crystal  space group  system  method  remark  result  observed
AuIF6  R-3  -  HSE06  -  theoretical minimum vertical band gap 2.735 eV; hole effective mass mh* harmonically averaged over directions 0.475 m0  -
SnTl2Br6  Fm-3m  in the Tl2SnCl6 lattice  PBEsol  -  theoretical band gap 0.6 eV  -
GaNiTa  Cmcm  under biaxial strain of -1% in the (010) plane  r²SCAN  -  DOS within ~0.2 eV of EF 0.402 states/eV per atom; strain energy 1.784 meV atom⁻¹; half-trace of the in-plane stress tensor (compression negative) -1.999 GPa  -
MnTlCsCl4Br2  I-4m2  -  r²SCAN  -  electron effective mass m* 0.76 m0  -
PbBa  P-1  in the BaGa lattice  HSE06  -  DOS within ~0.2 eV of EF 0.408 states/eV per atom  -
W4Nb2TaNi  C2/m  -  PBEsol  -  volume 16 Å³ per atom  -
GaAlSc3N5  Imm2  -  r²SCAN  -  hole effective mass mh* harmonically averaged over directions 0.437 m0  -
InMnNb  P63/mmc  -  LDA  -  magnetic moment 0.7 Bohr magnetons per atom  -
AlCr2TiC2  P63/mmc  -  PET-OMat-S (machine-learned potential)  -  G_VRH 119.2 GPa; E_Hill 285.1 GPa; C11 311.8 GPa; C12 69.69 GPa; C13 91.96 GPa; C33 277.7 GPa  shear modulus 133 GPa (ceramic), Young's modulus 315 GPa (ceramic)
LiUFe4Sb4  Cmmm  -  TASK  -  DOS within ~0.2 eV of EF 0.356 states/eV per atom; spin polarisation near the Fermi level 33.91 %; largest single-site spin moment (m_max) 2.769 μ_B  -
MnFe3In4  P4/mmm  -  LDA  doubtful: it relaxed to a cell whose proportions differ from the given one's by over 8%  formation enthalpy 0.3 eV/atom  -
Ga4PdRu3  R-3m  -  SevenNet-l3i5 (machine-learned potential)  without LO-TO splitting  highest phonon wavenumber at q = 0 (without LO–TO splitting) 202 cm^-1  -